DFT results

a-HfO₂ with a surface OH coverage of 6.7 per nm², reaction O-H* + Hf(NMe2)4 → O-Hf(NMe2)3* + HNMe2 (Hf(NMe2)4 = tetrakis(dimethylamido)hafnium) at a full inhibitor layer of (dimethylamino)dimethyl(3,3,3-trifluoropropyl)silane (bound by SiMe2(C2H4CF3)(NMe2) + H* → SiC5H10F3* + C2H7N; 1.7 per nm²), 1.19 nm² supercell by r2SCAN+rVV10 (remark: a surface atom is drawn up, over an unknown barrier; one patch of a glass that a learned potential made) -> d(H–N) of the reacting pair at the TS 1.49 Å, d(Hf–O) of the reacting pair at the TS 2.33 Å, d(O–H) of the reacting pair at the TS 1.09 Å, d(Hf–N) of the reacting pair at the TS 2.22 Å
clean W(110), Mo(CO)6 adsorbed on a full inhibitor layer of aniline (bound by aniline → C6H6N* + ½ H2; 2.7 per nm²), 1.48 nm² supercell by r2SCAN+rVV10 -> smallest separation between an O atom of the molecule and an H atom of an inhibitor 2.49 Å, Δz of the precursor's Mo from the undisturbed layer's top heavy atom, positive above it 1.6 Å, net QTAIM (Bader) charge of the adsorbed species -0.06 e
clean (100)-oriented TiN surface, reaction [C4H9S]* + ZnEt2 → Et* + [C4H9S]ZnEt (ZnEt2 = diethylzinc) at a full inhibitor layer of butanethiol (bound by BuSH → C4H9S* + ½ H2; 5.6 per nm²), 1.78 nm² supercell, gas pressure 10 Pa by transition-state theory on r2SCAN+rVV10 (remark: not checked against measurements; from a constrained structure, not a true saddle; its electronic state is in doubt; the products lie above the transition state; the reference layer relaxed to a lower form; the top may be a constrained point on the way into the layer; with estimated vibrations) -> Arrhenius activation energy of the surface reaction starting from the adsorbed state at 250 °C 1.74 eV, log10 of the pre-exponential factor for the reaction from the adsorbed state in s⁻¹ at 250 °C 13.3, log10 of the surface reaction rate constant relative to the adsorbed state, k in s⁻¹, T = 250 °C -3.4
a-SiO₂ with a surface OH coverage of 4.1 per nm², reaction [C2F3O2]* + HfCp(NMe2)3 → NMe2* + [C2F3O2]Hf(C5H5)(NMe2)2 (HfCp(NMe2)3 = (cyclopentadienyl)tris(dimethylamido)hafnium) at a full inhibitor layer of CF3COOH (bound by CF3COOH + OH* → C2O2F3* + H2O; 3.4 per nm²), 1.45 nm² supercell by r2SCAN+rVV10 (remark: not checked against measurements; one patch of a glass that a learned potential made; the slab has a lower form) -> reaction energy with the products still adsorbed, referenced to the separated reactants -1.28 eV
bare Ru(10-10), reaction Hf(NMe2)4 → C8H23HfN4* + H* (by C-H scission; Hf(NMe2)4 = tetrakis(dimethylamido)hafnium) at a full inhibitor layer of aniline (bound by aniline → C6H6N* + ½ H2; 3.3 per nm²), less one molecule per cell,, 0.92 nm² cell, gas at 10 Pa by transition-state theory on r2SCAN+rVV10 (remark: not checked against measurements; crowded by its periodic images; r2SCAN+rVV10's magnetism here may be an artefact; with estimated vibrations) -> Arrhenius activation energy of the surface reaction starting from the adsorbed state at 250 °C 0.43 eV, log10 of the pre-exponential factor for the reaction from the adsorbed state in s⁻¹ at 250 °C 8.4, log10 of the surface reaction rate constant relative to the adsorbed state, k in s⁻¹, T = 250 °C 4.2
clean Cu(111), reaction [C5H7O2]* + AlMe2(OiPr) → Me* + [C5H7O2]AlMe(OiPr)* (AlMe2(OiPr) = isopropoxodimethylaluminium) at a full inhibitor layer of acetylacetone (enol) (bound by Hacac → C5H7O2* + ½ H2; 2.7 per nm²), 1.48 nm² supercell, gas pressure 10 Pa by transition-state theory on optB88-vdW//r2SCAN+rVV10 (remark: not checked against measurements; a product has no bond to the surface, and might desorb; from a constrained structure, not a true saddle; with estimated vibrations) -> decadic logarithm of the reverse reaction rate constant, k in s⁻¹, at 250 °C 2.6